Simulation summary

When the gas-phase ion-pair formation e⁻ + Hacac → CH3C(CH)OH⁻ + CH3CO⁺ + e⁻ (parent molecule: acetylacetone (enol)) is calculated with ωB97M-V//ωB97X-D3(BJ) (remark: not checked against measurements), the thermochemical threshold energy at 0 K is 10.45 eV.
When TiN(111), with a full layer of O in the places of the next N, and H on one O in three is calculated with RPBE ΔSCF on r2SCAN+rVV10 geometries (remark: its lab check passed, but had no case like this; an idealized termination), the core-level N 1s binding energy (interior line, in the bulk, from the Fermi level, calibrated to one measured line) is 397.22 eV.
We ran r2SCAN+rVV10//rev-vdW-DF2 on the SiF3CH3 adsorbate on Ru(0001) (remark: the same calculation in rev-vdW-DF2 missed its lab check on binding energies) and found that its harmonic free energy of adsorption at 10 Pa (200 °C) is 0.68 eV, its harmonic free energy of adsorption at 10 Pa (300 °C) is 0.90 eV and its harmonic free energy of adsorption at 10 Pa (400 °C) is 1.11 eV.
When Li2LaTa2O7 (I4/mmm) (r2SCAN structure) is calculated with LAK + Boltzmann transport with a constant relaxation time (remark: the same calculation in r2SCAN missed its lab check on Hall coefficients for a constant mean free path; the mean Hall coefficient's sign depends on the scattering that is assumed; so anisotropic that a polycrystal's value can lie far from the mean; numerically unsure, as it hardly conducts in one direction), the ordinary weak-field Hall coefficient at 295 K (negative if electron-like) (field along a) is 9.67 ×10⁻¹⁰ m³/C, the ordinary weak-field Hall coefficient at 295 K (negative if electron-like) (field along c) is -8.80 ×10⁻¹⁰ m³/C and the ordinary weak-field Hall coefficient at 295 K (negative if electron-like) (averaged over directions) is 3.51 ×10⁻¹⁰ m³/C.
When a surface Hf atom (bonded to 6 O, and to F of the adsorbate; 1.6 Å below the adsorbate-free surface's top heavy atom; one of 2 alike) beside intact adsorbed MoF6 on hydroxylated monoclinic HfO2 (-111) facet with 2.3 terminal OH and 2.3 μ-OH groups per nm² (adsorbate coverage of 0.76 per nm²) is calculated with HSE06 ΔSCF on r2SCAN+rVV10 geometries (remark: its lab check passed, but had no case like this; partly dissociated, with a bond stretched by over 18%; less sure for a transition metal in a compound), the core-level Hf 4f7/2 binding-energy shift (relative to the substrate's own line) is 0.30 eV.
We ran ωB97M-V//ωB97X-D3(BJ) on gaseous MnOCl (name: chlorooxomanganese) (remark: not checked against measurements; spin-contaminated; a ground state's spin is unsure) and found that its adiabatic ionization energy (the cation is rearranged) is 9.89 eV.
We ran PBE0-D3(BJ) on gaseous Ag(thd) (thd: 2,2,6,6-tetramethyl-3,5-heptanedionato) and found that its Ag-O distance (centre to ligand) is 2.169 Å, its intrinsic atomic orbital charge on the central Ag is 0.75 e and its Bader charge on the central Ag is 0.70 e.
When zinc-blende-type AlN alloyed with B at a cation fraction of 8.33% (cell and ions relaxed to zero stress, single Al44B4N48 SQS cell) is calculated with LDA (remark: not checked against measurements), the energy relative to the wurtzite phase is 33.0 meV per formula unit.
When an O atom (neighbours Ga at 1.98 Å (which has 4 O), Zn at 2.01 Å (4 O), In at 2.09 Å (5 O), Zn at 2.22 Å (5 O); 2.31 Å from the defect) at an O vacancy holding one H (charge -1; as H on metal; the missing O was bonded to 2 In and 1 Ga; nearest metals In at 1.4 Å, In at 2.1 Å, Ga at 2.7 Å, Ga at 3.2 Å and Zn at 3.2 Å) in InGaZnO4 in a low-density amorphous state at 5.53 g/cm³ is calculated with HSE06 on r2SCAN geometries (remark: such values missed their lab check; a learned potential made the glass; it may ionize in a larger cell; metals trap two of the electrons, and in HSE06 such forms are almost never as stable as charge +1; the sign means little, as η is near 1), the quadrupole coupling C_Q of ¹⁷O is 3.77 MHz and the field-gradient asymmetry η is 1.
When Ca2MgPt2 (#71) (r²SCAN geometry, a < b < c setting) is calculated with r2SCAN + Boltzmann transport with a constant relaxation time (remark: this method missed its lab check on Hall coefficients for a constant mean free path; a component's sign depends on the scattering that is assumed), the ordinary weak-field Hall coefficient at 295 K (negative if electron-like) (field along a) is -0.225 ×10⁻¹⁰ m³/C, the ordinary weak-field Hall coefficient at 295 K (negative if electron-like) (field along b) is -1.29 ×10⁻¹⁰ m³/C, the ordinary weak-field Hall coefficient at 295 K (negative if electron-like) (field along c) is 0.113 ×10⁻¹⁰ m³/C and the ordinary weak-field Hall coefficient at 295 K (negative if electron-like) (averaged over directions) is -0.467 ×10⁻¹⁰ m³/C.
When the gas-phase reaction BBr3(PH3) → BBr3 + PH3 is calculated with a collision-limit estimate on ωB97M(2)//PBE0-D3(BJ) (remark: not checked against measurements), the log10 of an upper bound on the high-pressure rate constant in s⁻¹ (200 °C) is 12.8.
When an O vacancy with added N near the interface of amorphous HfO2 on amorphous InGa3Zn2O8 (2.5 Å into the amorphous InGa3Zn2O8 from interface 1) is calculated with HSE (remark: one site in one model; this method missed its lab check), the isotropic N-14 hyperfine coupling of the atom with the most spin (charge state 0) is 34.2 MHz.
We ran r2SCAN ΔSCF on an In atom (neighbours O at 2.03, 2.19, 2.23, 2.33 and 2.42 Å; H at 1.88 Å; nearest metal Ga at 2.96 Å; 1.88 Å from the defect) at an O vacancy holding one H (charge -1; as H on metal; the missing O was bonded to 3 In and 1 Ga; nearest metals Ga at 1.6 Å, In at 2.2 Å, In at 2.4 Å, In at 2.5 Å and Ga at 3.4 Å) in amorphous In-Ga-Zn oxide (In:Ga:Zn = 2:1:2) (remark: not checked against measurements; a learned potential made the glass; the structure isn't a minimum in HSE06; it may ionize in a larger cell; metals trap two of the electrons, and in HSE06 such forms are almost never as stable as charge +1; without the cell's charged background, about 0.2 eV higher per unit of positive charge) and found that its core-level In 3d binding-energy shift (relative to its element's mean in the defect-free film) is -0.08 eV.
We ran transition-state theory on r2SCAN+rVV10 on the reaction AlEt3 → AlEt2* + Et* (AlEt3 = triethylaluminium) at a full inhibitor layer of butanethiol (bound by BuSH → C4H9S* + ½ H2; 5.9 per nm²) on pristine Mo(110) (surface cell area 1.54 nm², p = 10 Pa) (remark: not checked against measurements; a higher saddle may lie on the way; an unconfirmed saddle; the inhibitors move aside, over an unknown barrier; the product can fall back, so it assumes a further step that takes 1 s; with estimated vibrations) and found that its log10 of the net rate per site in s⁻¹, ignoring competing reactions (150 °C) is -37.5, its log10 of the net rate per site in s⁻¹, ignoring competing reactions (250 °C) is -33.3 and its log10 of the net rate per site in s⁻¹, ignoring competing reactions (350 °C) is -30.4.
When one HCl molecule in fluorosilicate glass (SiOF) with 7% F (modelled as Si36F8O68) is calculated with transition-state theory on PBE0-D3(BJ) on r2SCAN+rVV10 geometries (remark: not checked against measurements; the glass is a bond-switching model; may hold only below about 10^5 Pa; uncertain by an order of magnitude or more; a real film may be far more permeable), the log10 of the permeability in mol/(m s Pa) (dilute gas, 25 °C, median over 5 cells) is -27.5.
When Al on Zn's site next to Li on Zn's site in wurtzite ZnO (P63mc) (charge 0, atom: Al with 4 O at 1.76 to 1.80 Å, part of the defect) is calculated with r2SCAN ΔSCF (remark: such values missed their lab check, which had only other elements), the core-level Al 2p binding-energy shift (relative to Al on Zn's site at charge +1) is -0.53 eV, the initial-state part of the Al 2p shift (relative to Al on Zn's site at charge +1) is -0.55 eV and the final-state (screening) part of the Al 2p shift (relative to Al on Zn's site at charge +1) is 0.02 eV.
We ran scalar-relativistic PBE0 on an isolated pair of neutral Nb and Hf atoms (lowest electronic state found, head-on collision, by centre-of-mass energy) (remark: not checked against measurements; lacks spin-orbit coupling, which matters here) and found that its distance of closest approach (at 1 eV) is 1.769 Å, its distance of closest approach (at 3 eV) is 1.705 Å, its distance of closest approach (at 10 eV) is 1.572 Å, its distance of closest approach (at 30 eV) is 1.390 Å and its distance of closest approach (at 100 eV) is 1.153 Å.
When scission of surface-bound I2 to 2 surface-bound I atoms on the Al/Ir termination of IrAl(110) is calculated with harmonic transition-state theory on RPBE//rev-vdW-DF2 (remark: no saddle, as the path falls straight to the products; a reactant or product has no intact minimum), the log10 of the backward rate constant in s⁻¹ (300 °C, per site at unit coverages) is -5.7.
When an O atom (bonded to 3 In at 2.08 to 2.15 Å) in In-Ga-Zn oxide (amorphous, 10:1:1 metal atomic ratio) (pristine structure from quench run 1) is calculated with r2SCAN with semicore states (remark: such values missed their lab check; a learned potential made the glass), the quadrupole coupling C_Q of ¹⁷O is 3.50 MHz.
When AlMe2Cl adsorbed on a free monolayer of h-BN (not dissociated, surface concentration 0.74E14 cm-2) is calculated with ωB97M-V//r2SCAN+rVV10 (remark: not checked against measurements; counts from the monomer, though the vapour can be largely dimers), the adsorption energy (negative if bound) is -0.70 eV.
When an isolated pair of neutral Ga and Mo atoms (lowest electronic state found) is calculated with scalar-relativistic r2SCAN, the energy of the next electron configuration found above the lowest (2.4 Å apart) is 0.07 eV.
We ran transition-state theory on r2SCAN+rVV10 on the reaction AlCH3(g) + H* → AlH(CH3)* (insertion in a surface bond) at a surface Si atom on 4H-SiC(0001) covered with H (in-plane supercell area 0.98 nm²) (remark: not checked against measurements) and found that its log10 of the rate of crossing the barrier in s⁻¹ (from the gas at 1 Torr, per free site, 1100 °C) is 1.6, its log10 of the rate of crossing the barrier in s⁻¹ (from the gas at 1 Torr, per free site, 1350 °C) is 1.8 and its log10 of the rate of crossing the barrier in s⁻¹ (from the gas at 1 Torr, per free site, 1600 °C) is 2.0.
When vanadium disilicide (#180) (0.2 atomic percent excess silicon) is calculated with PBEsol + transition-state theory with r2SCAN vibrations (remark: the same calculation in r2SCAN missed its lab check on diffusion in compounds; leaves out a mechanism that could be faster; a lower path may exist), the Arrhenius activation energy at 300 °C of the net-transport (not tracer) diffusivity of Si (along c) is 3.99 eV, the log10 of the net-transport (not tracer) diffusivity of Si in cm²/s at 100 °C (along c) is -53.2, the log10 of the net-transport (not tracer) diffusivity of Si in cm²/s at 300 °C (along c) is -34.5 and the log10 of the net-transport (not tracer) diffusivity of Si in cm²/s at 400 °C (along c) is -29.3.
We ran PBE0-D3(BJ) on the gas-phase reaction Pt(MeCp)Me3 + H2O → PtMe3(OH) + MeCpH and found that its magnitude of the transition state's imaginary frequency is 568 cm-1, its O-H distance in the transition state (breaking bond) is 1.437 Å, its Pt-C distance in the transition state (breaking bond) is 3.175 Å, its C-H distance in the transition state (forming bond) is 1.229 Å and its Pt-O distance in the transition state (forming bond) is 2.092 Å.